With r2SCAN, we obtain for Y2Cu3 [Cmcm] a mean atomic volume of 20 Å3/atom.